DFT results

## ZrCo2 [Fd-3m], +1% biaxial strain in the (001) plane
GGA-PBEsol results
D_calc: 8.710 g cm⁻³
average nearest-neighbour interatomic distance: 2.541 Å
minimum first-shell coordination distance d_min of Zr: 2.806 Å
longest Zr–neighbour distance in the first coordination sphere: 2.959 Å
strain component in the direction normal to (001): -0.956 %
experiment: unstrained ZrCo2 (Fd-3m): density 8.46 g/cm³

## SnO [Fm-3m]
rVV10 results
D_calc: 6.565 g cm⁻³
average nearest-neighbour interatomic distance: 2.573 Å
a-axis length: 5.146 Å
shortest Sn–X distance (X any atom): 2.573 Å
experiment: SnO (tetragonal, P4/nmm): density 6.446 g/cm³

## lead iron tantalate (Pb2FeTaO6) [P4/mmm, No. 123]
GGA-PBE results
D_calc: 9.463 g cm⁻³
average nearest-neighbour interatomic distance: 2.132 Å
a-axis length: 3.987 Å
unit-cell edge length c: 8.247 Å
average distance from the Pb site to its 12 nearest neighbors: 2.862 Å

## MnSbTe3 [C2/m, No. 12]
rev-vdW-DF2 results
D_calc: 6.381 g cm⁻³
average nearest-neighbour interatomic distance: 2.727 Å
a-axis length: 7.313 Å
unit-cell parameter b: 12.37 Å
unit-cell edge length c: 6.763 Å
angle β between the conventional lattice vectors a and c: 107.8 °

## MgBi2TiO6 [R-3]
GGA-PBEsol results
D_calc: 7.964 g cm⁻³
average nearest-neighbour interatomic distance: 2.058 Å
a-axis length: 5.636 Å
unit-cell edge length c: 13.33 Å
average distance from the Bi site to its 3 nearest neighbors: 2.372 Å

## ZrTa3Si4 [Pmm2, No. 25]
LDA results
D_calc: 9.743 g cm⁻³
average nearest-neighbour interatomic distance: 2.628 Å
a-axis length: 3.382 Å
unit-cell parameter b: 7.845 Å
unit-cell edge length c: 4.795 Å
average distance from the Ta site to its first coordination shell: 2.838 Å

## GaAlSb2 [P3m1]
GGA-PBEsol results
D_calc: 4.912 g cm⁻³
average nearest-neighbour interatomic distance: 2.650 Å
a-axis length: 4.321 Å
unit-cell edge length c: 7.113 Å
average distance from the Sb site to its 4 nearest neighbors: 2.653 Å

## Al7P4As2Sb [Cm, No. 8]
GGA-PBEsol results
D_calc: 3.116 g cm⁻³
average nearest-neighbour interatomic distance: 2.401 Å
a-axis length: 13.18 Å
unit-cell parameter b: 3.979 Å
unit-cell edge length c: 11.94 Å
angle β between the conventional lattice vectors a and c: 95.69 °